Computed values

DFT-PBEsol predicts that a (110) slab of chalcopyrite-type copper indium ditelluride (slab thickness = 8.7 Å) has an ionization energy of 4.49 eV.
MEAM (force field) gives a (001) slab of orthorhombic MoPt2 (space group Immm, orthorhombic) (slab thickness = 8.3 Å) a surface energy of 2.64 J/m2.
DFT-PBEsol gives Rb3TlGa4Se4Te4 (space group C222) a mean electron mass of 0.29 m_e.
DFT-PBE gives Pb substituting for In (site 3 of 3) in ScIn3O6 (space group R3) (1 in 12) a calculated widest gap near the Fermi level of 1.440 eV and a calculated gap between filled and empty levels of 0.000 eV.